Computed values

The (011) face of Ca5Fe6O14 (Cmc2_1) was studied in r²SCAN (remark: perhaps lowered by a distortion), where its surface energy γ equals 1.1 J m⁻².

Within r²SCAN, the (20-1) face of Ti5Co2Pd13 (C2/m) is found to have a surface energy γ of 2.0 J m⁻².

Within r²SCAN, the (20-21) face of Ti2AlN (P6_3/mmc) is found to have a surface energy γ of 2.3 J m⁻².

The (102) face of AgCuTh2N2Te2 (P-4m2) was studied in r²SCAN, where its surface energy γ equals 0.6 J m⁻².

The (31-1) face of CdZn2TeSe2 (Cc) was studied in r2SCAN+rVV10, where its surface energy γ equals 0.4 J m⁻².

Within r²SCAN, the (001) surface of VPd5S (P4/mmm) is found to have a surface energy γ of 0.5 J m⁻².

The (-121) face of Al2Ge2O7 (P-1) was studied in r²SCAN, where its surface energy γ equals 1.2 J m⁻².

Within r²SCAN, the (11-21) face of Hf3TaFe8 (P3m1) is found to have a surface energy γ of 2.8 J m⁻².

Within r2SCAN+rVV10, the (40-1) face of Ru2OBr2Cl4 (Cm) is found to have a surface energy γ of 0.2 J m⁻².

The (110) face of Sc2PtAl (Fm-3m) was studied in r²SCAN, where its surface energy γ equals 1.2 J m⁻².

Within r2SCAN+rVV10, the (112) face of InGaSnGe2Te (Pmma) is found to have a surface energy γ of 0.7 J m⁻².

Within r²SCAN, the (112) face of Co5SiB2 (I4/mcm) is found to have a surface energy γ of 2.4 J m⁻².

Within r²SCAN, the (100) face of CrTi2N4 (Fd-3m) is found to have a surface energy γ of 1.2 J m⁻².

The (110) surface of TlCa3N3 (P4/mmm) was studied in r²SCAN, where its surface energy γ equals 0.6 J m⁻².

The (110) surface of Ca2SnS4 (Fd-3m) was studied in r2SCAN+rVV10, where its surface energy γ equals 0.7 J m⁻².

The (12-35) surface of Mn2Fe2Co (R3m) was studied in r²SCAN, where its surface energy γ equals 2.2 J m⁻².

The (211) face of perovskite KMgH3 was studied in r²SCAN, where its surface energy γ equals 0.5 J m⁻².

Within r²SCAN, the (110) surface of ReMn2AlC (P4/mmm) is found to have a surface energy γ of 2.1 J m⁻².

Within r²SCAN, the (112) surface of Ti2NbV (Imm2) is found to have a surface energy γ of 2.1 J m⁻².

The (103) surface of Y2HgS4 (I-4m2) was studied in r2SCAN+rVV10 (remark: may be polar), where its surface energy γ equals 1.0 J m⁻².

The (02-21) face of Ca3LaSb3 (R3c) was studied in r2SCAN+rVV10, where its surface energy γ equals 0.8 J m⁻².

The (100) face of MnCoB (Pnma) was studied in r²SCAN, where its surface energy γ equals 2.7 J m⁻².

The (102) face of Li2Hf2IrPtAlSn (I2_12_12_1) was studied in r²SCAN, where its surface energy γ equals 1.8 J m⁻².

The (211) face of ordered Mg0.75Zn0.25S (P-43m) was studied in r²SCAN, where its surface energy γ equals 0.9 J m⁻².